First-principles data

We ran r2SCAN+rVV10 on an O atom (bonded to 3 Ta of the surface) of reacted N2O (split into N2 (on Ta) and O (on Ta)) on clean (110) surface of tantalum (surface concentration Γ = 0.81 nm⁻²) (remark: other products may be lower) and found that its shortest O–Ta_surf bond distance is 2.02 Å, its longest adsorbate–surface O–Ta bond is 2.06 Å and its height along the surface normal, measured from the adsorbate-free slab's topmost heavy atom is 1.1 Å.